Simulation summary

Ca<sub>3</sub>Hg<sub>2</sub> in P4/mbm, r2SCAN lattice parameters and atomic positions by r2SCAN with spin–orbit coupling -> ballistic conductance per unit area across the (001) plane 0.349 ×10¹⁵ S/m², ballistic conductance per unit area across the (100) plane 0.310 ×10¹⁵ S/m², ballistic conductance per unit area across the (110) plane 0.319 ×10¹⁵ S/m², ballistic conductance per unit area across the (101) plane 0.370 ×10¹⁵ S/m², ballistic conductance per unit area across the (111) plane 0.375 ×10¹⁵ S/m²
β1-NiZn by hybrid DFT (HSE06) (remark: not checked against measurements) -> ballistic conductance per unit area across the (001) plane 1.05 ×10¹⁵ S/m², ballistic conductance per unit area across the (100) plane 0.672 ×10¹⁵ S/m², ballistic conductance per unit area across the (110) plane 0.576 ×10¹⁵ S/m², ballistic conductance per unit area across the (101) plane 0.778 ×10¹⁵ S/m², ballistic conductance per unit area across the (111) plane 0.729 ×10¹⁵ S/m², ballistic conductance per area, mean over all planes 0.759 ×10¹⁵ S/m²
Lu<sub>2</sub>Ni<sub>3</sub>Si<sub>5</sub> in Ibam, r2SCAN-relaxed structure, c < a < b by r2SCAN with spin–orbit coupling -> ballistic conductance per unit area across the (111) plane 0.341 ×10¹⁵ S/m²
LuNiC<sub>2</sub> in Amm2, r2SCAN-relaxed structure, a < b < c by LAK (remark: the lattice has imaginary phonons at 295 K in one or more functionals) -> ballistic conductance per unit area across the (111) plane 0.432 ×10¹⁵ S/m²